At the r²SCAN level, CaSbO2Br [P21/m] shows an electric field gradient Vzz at Ca of -2.52 ×10²¹ V/m², a quadrupole asymmetry parameter for calcium of 0.22, a magnitude of the Ca quadrupole coupling constant of 2.48 MHz, a Ca NQR frequency ν_NQR (highest line) of 0.530 MHz, an electric field gradient Vzz at Sb of -35.2 ×10²¹ V/m² and a quadrupole asymmetry parameter for antimony of 0.50.
According to r²SCAN, V2AuAl [I4/mmm] has an electric field gradient Vzz at V of -0.98 ×10²¹ V/m², a quadrupole asymmetry parameter for vanadium of 0.00, a magnitude of the V quadrupole coupling constant of 1.23 MHz, a V NQR frequency ν_NQR (highest line) of 0.264 MHz, an electric field gradient Vzz at Al of -1.99 ×10²¹ V/m² and a quadrupole asymmetry parameter for aluminum of 0.00.
According to r²SCAN, YCo₉Si₄ [I4/mcm, No. 140] has an electric field gradient Vzz at Y of 2.99 ×10²¹ V/m², a quadrupole asymmetry parameter for yttrium of 0.00, an electric field gradient Vzz at Si of -2.09 ×10²¹ V/m² and a quadrupole asymmetry parameter for silicon of 0.76.
According to r2SCAN+rVV10, Cs₂ReBr₂Cl₄ [I4/mmm, No. 139] has an electric field gradient Vzz at Cl of 14.3 ×10²¹ V/m², a quadrupole asymmetry parameter for chlorine of 0.03, a magnitude of the Cl quadrupole coupling constant of 28.3 MHz and a Cl NQR frequency ν_NQR (highest line) of 14.2 MHz.
At the r2SCAN+U level, Sr₂CoO₃Cl [P2₁/m, No. 11] shows an electric field gradient Vzz at Co of 19.2 ×10²¹ V/m², a quadrupole asymmetry parameter for cobalt of 0.04, a magnitude of the Co quadrupole coupling constant of 195 MHz, a Co NQR frequency ν_NQR (highest line) of 41.9 MHz, an electric field gradient Vzz at Cl of -0.54 ×10²¹ V/m² and a quadrupole asymmetry parameter for chlorine of 0.24.
At the r²SCAN level, TiNiAu [I4mm, No. 107] shows an electric field gradient Vzz at Ti of 0.45 ×10²¹ V/m², a quadrupole asymmetry parameter for titanium of 0.00, a magnitude of the Ti quadrupole coupling constant of 2.67 MHz, a Ti NQR frequency ν_NQR (highest line) of 0.572 MHz, an electric field gradient Vzz at Ni of -3.18 ×10²¹ V/m² and a quadrupole asymmetry parameter for nickel of 0.00.
According to r2SCAN+rVV10, SrPdSb [P6̄m2, No. 187] has an electric field gradient Vzz at Sr of -2.00 ×10²¹ V/m², a quadrupole asymmetry parameter for strontium of 0.00, a magnitude of the Sr quadrupole coupling constant of 14.8 MHz, a Sr NQR frequency ν_NQR (highest line) of 2.46 MHz, an electric field gradient Vzz at Pd of 8.42 ×10²¹ V/m² and a quadrupole asymmetry parameter for palladium of 0.00.
At the r²SCAN level, RbGaH₂ [Pnma, No. 62] shows an electric field gradient Vzz at Rb of 2.91 ×10²¹ V/m², a quadrupole asymmetry parameter for rubidium of 0.18, a magnitude of the Rb quadrupole coupling constant of 9.41 MHz, a Rb NQR frequency ν_NQR (highest line) of 4.73 MHz, an electric field gradient Vzz at Ga of 5.59 ×10²¹ V/m² and a quadrupole asymmetry parameter for gallium of 0.55.
According to r²SCAN, Fe₄GaSb₁₂ [Im3̄, No. 204] has an electric field gradient Vzz at Fe of 6.08 ×10²¹ V/m², a quadrupole asymmetry parameter for iron of 0.00, an electric field gradient Vzz at Ga of 0.00 ×10²¹ V/m², an electric field gradient Vzz at Sb of -19.1 ×10²¹ V/m², a quadrupole asymmetry parameter for antimony of 0.65 and a magnitude of the Sb quadrupole coupling constant of 251 MHz.
At the r²SCAN level, CdAm₆Si₂S₁₄ [P3, No. 143] shows an electric field gradient Vzz at Cd of 1.02 ×10²¹ V/m² and a quadrupole asymmetry parameter for cadmium of 0.00.
According to r2SCAN+rVV10, TlIBr [I4/mmm, No. 139] has an electric field gradient Vzz at Tl of 1.09 ×10²¹ V/m², a quadrupole asymmetry parameter for thallium of 0.00, an electric field gradient Vzz at I of 121 ×10²¹ V/m², a quadrupole asymmetry parameter for iodine of 0.00, a magnitude of the I quadrupole coupling constant of 2015 MHz and an I NQR frequency ν_NQR (highest line) of 605 MHz.
At the r²SCAN level, Ba₂IrPdAl₄ [Amm2, No. 38] shows an electric field gradient Vzz at Pd of 8.45 ×10²¹ V/m², a quadrupole asymmetry parameter for palladium of 0.05, a magnitude of the Pd quadrupole coupling constant of 135 MHz and a Pd NQR frequency ν_NQR (highest line) of 40.4 MHz.
At the r²SCAN level, YNiRh₂ [R3̄m, No. 166] shows an electric field gradient Vzz at Rh of -4.68 ×10²¹ V/m² and a quadrupole asymmetry parameter for rhodium of 0.18.
At the r²SCAN level, VGe₂ [I4/mcm, No. 140] shows an electric field gradient Vzz at V of -3.66 ×10²¹ V/m², a quadrupole asymmetry parameter for vanadium of 0.00, a magnitude of the V quadrupole coupling constant of 4.61 MHz, a V NQR frequency ν_NQR (highest line) of 0.987 MHz, an electric field gradient Vzz at Ge of -15.2 ×10²¹ V/m² and a quadrupole asymmetry parameter for germanium of 0.09.
At the r²SCAN level, PaC₂ [I4/mmm, No. 139] shows an electric field gradient Vzz at C of -3.47 ×10²¹ V/m² and a quadrupole asymmetry parameter for carbon of 0.00.
At the r²SCAN level, La₂Rh₃PtAs₄ [P4̄m2, No. 115] shows an electric field gradient Vzz at La of -0.62 ×10²¹ V/m², a quadrupole asymmetry parameter for lanthanum of 0.33, a magnitude of the La quadrupole coupling constant of 3.08 MHz and a La NQR frequency ν_NQR (highest line) of 0.652 MHz.